* CuAl2-type Zr2Rh: r2SCAN, with faces that a learned potential relaxed and DFT didn't energy of formation of a 5 nm nanocrystal based on surface slabs optimised with an ML potential instead of DFT -0.269 eV/atom
* ordered AgIn0.5Ga0.5TeSe in C2, monoclinic: r2SCAN+rVV10, with faces that a learned potential relaxed and DFT didn't energy of formation of a 5 nm nanocrystal based on surface slabs optimised with an ML potential instead of DFT -0.295 eV/atom
* Ni2Mn3O8 in P63mc, hexagonal: r2SCAN+U, with faces that a learned potential relaxed and DFT didn't energy of formation of a 5 nm nanocrystal based on surface slabs optimised with an ML potential instead of DFT -1.554 eV/atom
* åkermanite (dicalcium magnesium disilicate): r2SCAN, with faces that a learned potential relaxed and DFT didn't energy of formation of a 5 nm nanocrystal based on surface slabs optimised with an ML potential instead of DFT -3.095 eV/atom